First-principles data

With HSE06, with the vacuum from r2SCAN+rVV10, we obtain for the (201) Ba₂WS₄Cl₂ surface in C2, no. 5 a HSE06 ionization potential of the most stable surface of 6.38 eV and an EA (HSE06) of 3.94 eV.
With r2SCAN, we obtain for the (131̄) Cu₂SnO₃ surface in C2/m, no. 12 (remark: perhaps lowered by a distortion) a surface formation energy of 0.61 J/m².
With HSE06, we obtain for rocksalt SrPo a theoretical E_g of 2.21 eV.
Calculations on the (110) B2 IrAl surface with r2SCAN yield a vacuum work function of 5.10 eV.